Simulation summary

Ti2NbGa2 (P4/mbm)
functional: LAK
electronic DOS in a window of about ±0.2 eV centered on the Fermi energy: 0.899 states/eV per atom

WTi2Al3 (Amm2), -2.4% uniaxial strain along [001]
functional: PET-OMat-S (machine-learned potential)
cell volume per atom: 15.7 Å3/atom